First-principles data

Within mBEEF, half-Heusler TiPtGe (F-43m) ((110) plane strained biaxially by +3%) is found to have a volume per atom of 17.8 Å^3/atom.

Within GGA-PBEsol, rhombohedral Al5P4Sb (R3m) is found to have a volume per atom of 22.0 Å^3/atom.